Computed values

According to DFT-r2SCAN, tungsten diffusion along the [001]-tilt Σ13 (510) symmetric grain boundary in bcc Mo (remark: this method missed its lab check; may depend on the cell's width) has a minimum activation energy over directions, referenced to bulk diffusion of -2.04 eV and an activation enthalpy of s·δ·Dgb relative to volume diffusion, lowest-energy direction of -2.04 eV.

At the RPBE level, Ru migration along the Ti-terminated Ir(111)/TiN(111) coincidence interface (16:13 lattice match, 13.9° rotation, strains of 0.8% and 0.8% in TiN) (remark: the same calculation in r2SCAN missed its lab check; an idealized interface; metastable, as the host can rebuild around the defect; not relaxed in its magnetic state) shows a minimum activation energy over directions, referenced to bulk diffusion of -0.46 eV and an activation enthalpy of s·δ·Dgb relative to volume diffusion, lowest-energy direction of -0.43 eV.